First-principles data

Ni4In (space group I4/m)
functional: DFT (r2SCAN)
average Ni Bader charge: -0.12 e
average In Bader charge: 0.50 e